formula; space group; method; calculated direct gap Eg^dir [eV]
TlP2ON3; Ima2; HSE06; 4.09